Calculations on antipolar o-ZrO₂ (Pbca) with 3.12% Sr cation substitution compensated by 1.56% vacancies on the O sublattice (0% biaxial strain relative to the polar phase's (001) plane, lowest-energy orientation for this phase, one Zr₃₁SrO₆₃ SQS cell) with GGA-PBEsol (remark: not checked against measurements) yield a shortest lattice parameter of the pseudocubic cell of 5.056 angstrom, an intermediate pseudocubic lattice constant of 5.086 angstrom and a largest of the three pseudocubic cell lengths of 5.267 angstrom. Calculations on Si-doped polar orthorhombic HfO₂ (Pca2₁) with Si on 6.25% of cation sites (-1% biaxial strain relative to the polar phase's (001) plane, lowest-energy orientation for this phase, one Hf₃₀Si₂O₆₄ SQS cell) with DFT-LDA (remark: not checked against measurements) yield a shortest lattice parameter of the pseudocubic cell of 4.899 angstrom, an intermediate pseudocubic lattice constant of 5.003 angstrom and a largest of the three pseudocubic cell lengths of 5.155 angstrom.